First-principles data

1. monoclinic MgO6TeZn2 (C2/c), 600 K: r²SCAN median heat-carrier MFP 14 nm, κ-weighted median phonon speed 2.8 km s⁻¹, median lifetime of heat-carrying phonons 4.6 ps
2. tetragonal CdMgO4Zn2 (I-42m), 300 K: r²SCAN median heat-carrier MFP 120 nm, κ-weighted median phonon speed 2.7 km s⁻¹, median lifetime of heat-carrying phonons 33 ps
3. monoclinic MgO5Ti2 (C2/c): r²SCAN square root of the a-axis mean-square displacement of Mg at 298 K 0.080 Å, r.m.s. amplitude of vibration of magnesium parallel to the b axis at 298 K 0.065 Å, rms vibrational amplitude of magnesium in the c direction at 298 K 0.076 Å, square root of the a-axis mean-square displacement of Ti at 298 K 0.062 Å, r.m.s. amplitude of vibration of titanium parallel to the b axis at 298 K 0.066 Å, rms vibrational amplitude of titanium in the c direction at 298 K 0.067 Å
4. α-Sn (Fd-3m): r²SCAN average linear thermal expansion coefficient at 100 K 3.8 ppm/K, average linear thermal expansion coefficient at 200 K 5.8 ppm/K, average linear thermal expansion coefficient at 300 K 6.3 ppm/K, average linear thermal expansion coefficient at 400 K 6.5 ppm/K, average linear thermal expansion coefficient at 500 K 6.6 ppm/K, average linear thermal expansion coefficient at 700 K 6.7 ppm/K; vs experimental value: linear thermal expansion coefficient = 5.3 10⁻⁶/K (α)
5. monoclinic Ca4Nb2O9 (P2_1/c): r²SCAN rate of change of the top mode's frequency with pressure 4.2 cm-1/GPa, Grueneisen coefficient of the highest-lying vibrational mode 0.69, lowest mode Grüneisen constant from 50 cm-1 upwards 0.2, elastic bulk modulus 130 GPa
6. triclinic BiCuO8W2 (P-1), negative charge carriers (e⁻): r2SCAN + spin-orbit coupling (remark: The undoped crystal's own electrons and holes change the coefficient by 10 μV/K or more up to 10¹⁹ per cm³ at 900 K, and the second set's often at heavier doping and lower temperature too. Those values hang on the gap, and on giving electrons and holes the same relaxation time. r2SCAN usually makes a gap too narrow. HSE06 gives these bands a gap of 1.81 eV) Seebeck coefficient α for a doping density of 1e+18/cm³ at 600 K -690 uV/K, Seebeck coefficient α for a doping density of 1e+19/cm³ at 600 K -494 uV/K, Seebeck coefficient α for a doping density of 1e+20/cm³ at 600 K -298 uV/K, Seebeck coefficient α for a doping density of 1e+21/cm³ at 600 K -117 uV/K
7. tetragonal GeHf2O8Zr (I-42m): r²SCAN rms vibrational amplitude of oxygen in the c direction at 298 K 0.074 Å, rms thermal displacement of O atoms normal to the c axis at 298 K 0.084 Å
8. Al2GeTe4 (I-4), electrons: HSE06 + spin-orbit coupling Seebeck coefficient α for a doping density of 1e+18/cm³ at 300 K -485 uV/K, Seebeck coefficient α for a doping density of 1e+19/cm³ at 300 K -290 uV/K, Seebeck coefficient α for a doping density of 1e+20/cm³ at 300 K -119 uV/K, Seebeck coefficient α for a doping density of 1e+21/cm³ at 300 K -42 uV/K
9. tetragonal CaSbSr (I4/mmm), holes: HSE06 + spin-orbit coupling highest power factor normalised by the relaxation time at 300 K 13 ×10¹⁰ W/(m K² s), highest power factor normalised by the relaxation time at 600 K 17 ×10¹⁰ W/(m K² s), highest power factor normalised by the relaxation time at 900 K 19 ×10¹⁰ W/(m K² s)
10. rhombohedral B2GeMnO6 (R-3), 600 K: r2SCAN+U phonon thermal conductivity in the a direction inside one 100 nm grain 5.7 W m⁻¹ K⁻¹, grain-interior phonon thermal conductivity parallel to b at 100 nm grain size 5.7 W m⁻¹ K⁻¹, κ_L along c in a single 100 nm grain 3.2 W m⁻¹ K⁻¹
11. Co2FeAl (P4/mmm), Co 2p core level, reference: CoTe2, in space group 164: r²SCAN core-level binding energy referenced to the Fermi level 778.27 eV, core-level shift (CLS) 0.21 eV, initial-state core-level shift 0.25 eV, final-state contribution to the CLS -0.05 eV
12. monoclinic NiO6Si2Sr (C2/c): r2SCAN+U percent expansion of the a axis for 1% volume expansion 0.35, percentage b-axis strain at 1% volumetric strain 0.38, percentage change in lattice constant c for a volume change of 1% 0.31
13. orthorhombic BaCaCdSb2 (Cmc2_1): r2SCAN+rVV10 phonon free energy at 50 K 19 meV per atom, phonon free energy at 100 K 12 meV per atom, phonon free energy at 200 K -17 meV per atom, phonon free energy at 298 K -57 meV per atom, phonon free energy at 600 K -226 meV per atom, phonon free energy at 1000 K -509 meV per atom
14. monoclinic Bi2CaO4 (C2/m): r2SCAN+rVV10 average self-force constant of Ca 141 N/m, average self-force constant of Bi 223 N/m, average self-force constant of O 138 N/m
15. AgIn3Se5 (P1): r2SCAN + spin-orbit coupling (remark: The undoped crystal's own electrons and holes change the coefficient by 10 μV/K or more up to 10¹⁸ per cm³ at 900 K, and the second set's often at heavier doping and lower temperature too. Those values hang on the gap, and on giving electrons and holes the same relaxation time. r2SCAN usually makes a gap too narrow. HSE06 gives these bands a gap of 1.28 eV) electrical conductivity per relaxation time σ/τ of the undoped material in its most conductive direction at 600 K 0.0011 ×10¹⁸ per Ω m s, electrical conductivity per relaxation time σ/τ of the undoped material in its most conductive direction at 900 K 0.033 ×10¹⁸ per Ω m s, second-highest principal conductivity over scattering time at 600 K without doping 0.00096 ×10¹⁸ per Ω m s, second-highest principal conductivity over scattering time at 900 K without doping 0.031 ×10¹⁸ per Ω m s, smallest principal value of intrinsic σ/τ at 600 K 0.00078 ×10¹⁸ per Ω m s, smallest principal value of intrinsic σ/τ at 900 K 0.026 ×10¹⁸ per Ω m s
16. monoclinic BO3Ti (C2/c): r2SCAN+U square root of the a-axis mean-square displacement of O at 298 K 0.070 Å, r.m.s. amplitude of vibration of oxygen parallel to the b axis at 298 K 0.068 Å, rms vibrational amplitude of oxygen in the c direction at 298 K 0.079 Å